r2SCAN gives the Zn_Nb^0 defect in Nb2Pd9Zn (P4/mmm) (supercell of 24 atoms) a mean outward shift of the defect site's first shell of neighbours of 0.006 Å and a largest shift of a host atom of 0.092 Å. r2SCAN gives the V_Sb^0 defect in YNi4Sb2 (P42/mnm) (supercell of 28 atoms) a mean outward shift of the defect site's first shell of neighbours of -0.040 Å and a largest shift of a host atom of 1.407 Å. r2SCAN gives a neutral Al vacancy (site 1 of 3) in Ag7Al3 (P1) (30-atom cell) a mean outward shift of the defect site's first shell of neighbours of -0.012 Å and a largest shift of a host atom of 0.085 Å. r2SCAN gives the La_Y^0 defect in La5Y3Sb8 (R-3m) (supercell of 32 atoms) a mean outward shift of the defect site's first shell of neighbours of 0.074 Å and a largest shift of a host atom of 0.075 Å.